{"formula": "monoclinic Fe2GaP", "sg": "P21", "case": "+3% biaxial strain in the (001) plane", "xc": "DFT-PBEsol", "magnetization M [μ_B/atom]": 0.50}
{"formula": "cubic VFe2Si", "sg": "Fm-3m", "xc": "WC", "magnetization M [μ_B/atom]": 0.20}
{"formula": "monoclinic Hf4CoCu", "sg": "C2/m", "case": "+0.75% uniaxial strain along [010]", "xc": "DFT-PBE", "magnetization M [μ_B/atom]": 0.11}
{"formula": "trigonal K2In2Fe2O7", "sg": "P-31m", "xc": "PBE+U", "magnetization M [μ_B/atom]": 0.00}
{"formula": "tetragonal Ba2FeTaO6", "sg": "P4/mmm", "xc": "DFT-PBE", "remark": "not the ground state", "magnetization M [μ_B/atom]": 0.43}
{"formula": "rhombohedral HgMnSe2", "sg": "R3m", "xc": "PW91", "magnetization M [μ_B/atom]": 1.25}
{"formula": "orthorhombic EuAuAl", "sg": "Pnma", "xc": "PBE+U", "magnetization M [μ_B/atom]": 2.39}
{"formula": "orthorhombic RuFe", "sg": "Cmmm", "case": "at 4 GPa", "xc": "DFT-PBEsol", "magnetization M [μ_B/atom]": 1.64}
{"formula": "HfCo2", "sg": "Fd-3m", "xc": "DFT-PBEsol", "remark": "doubtful", "magnetization M [μ_B/atom]": 0.21}
{"formula": "CrFePd2P2", "sg": "P-62m", "case": "on the lattice of CrFeNi2P2", "xc": "DFT-PBE", "magnetization M [μ_B/atom]": 0.56}
{"formula": "trigonal In2CeAs2", "sg": "P-3m1", "xc": "DFT-PBEsol", "magnetization M [μ_B/atom]": 0.23}
{"formula": "TiBiMn2O6", "sg": "R3", "xc": "WC", "magnetization M [μ_B/atom]": 0.10}